Simulation summary

We ran GLLB-SC on Mg2Cd3ZnS6 in #21 and found that its average electron effective mass is 0.23 m0.
When CsKLi2Se2 in #99 is calculated with r2SCAN meta-GGA, the average electron effective mass is 0.32 m0.
We ran DFT-LDA on SnHfO3 in #160 and found that its average electron effective mass is 0.39 m0.
When InGa3Al2Sb6 in #21 is calculated with DFT (PBEsol), the average electron effective mass is 0.03 m0.
When As4SeS3Cl4 in #8 is calculated with HSE06+D3(BJ), the average electron effective mass is 0.47 m0.
We ran WC on HfTiN2O in #107 (remark: doubtful) and found that its average electron effective mass is 0.30 m0.
We ran DFT (PBEsol) on SrN3Br in P21/m and found that its average electron effective mass is 1.08 m0.
When Li2TiCl6 in #148 is calculated with DFT-LDA (remark: doubtful), the average electron effective mass is 3.13 m0.
We ran r2SCAN+rVV10 on MgHg2Zn3S6 in #8 and found that its average electron effective mass is 0.17 m0.
We ran DFT (PBEsol) on Cs2SnZn2Te4 in #12 (remark: doubtful) and found that its average electron effective mass is 0.36 m0.
We ran optB88-vdW on W4Te5Se3 in Cm (remark: doubtful) and found that its average electron effective mass is 0.49 m0.
When V4Rh4Ga2BiSb in #82 is calculated with r2SCAN+rVV10 (remark: doubtful), the average electron effective mass is 0.44 m0.
When Sr2SH2 in P-3m1 is calculated with DFT-LDA, the average electron effective mass is 0.58 m0.
When GaBr2I in #2 is calculated with r2SCAN+rVV10, the average electron effective mass is 0.98 m0.
We ran HLE17 on Rb2SiP2 in #72 and found that its average electron effective mass is 0.83 m0.
When Sr2Pb in #225 is calculated with r2SCAN meta-GGA (remark: doubtful), the average electron effective mass is 0.51 m0.